Calculated properties

Formula; Symmetry; Functional; Result
Au6Al2Sn; C2/m; r2SCAN; "mean Bader basin volume V_Bader of Au 23.1 Å3; mean Bader basin volume V_Bader of Al 6.8 Å3; mean Bader basin volume V_Bader of Sn 18.3 Å3"
ScZr2TiBi2; I4mm; r2SCAN; "mean Bader basin volume V_Bader of Sc 13.8 Å3; mean Bader basin volume V_Bader of Zr 19.6 Å3; mean Bader basin volume V_Bader of Ti 15.9 Å3; mean Bader basin volume V_Bader of Bi 36.9 Å3"
Hf4C2BiSb; P-6m2; r2SCAN; "mean Bader basin volume V_Bader of Hf 13.7 Å3; mean Bader basin volume V_Bader of C 14.9 Å3; mean Bader basin volume V_Bader of Bi 29.5 Å3; mean Bader basin volume V_Bader of Sb 27.7 Å3"
Zr2TiNiPd3As4; Pm; r2SCAN; "mean Bader basin volume V_Bader of Zr 13.9 Å3; mean Bader basin volume V_Bader of Ti 10.8 Å3; mean Bader basin volume V_Bader of Ni 12.9 Å3; mean Bader basin volume V_Bader of Pd 18.1 Å3; mean Bader basin volume V_Bader of As 21.0 Å3"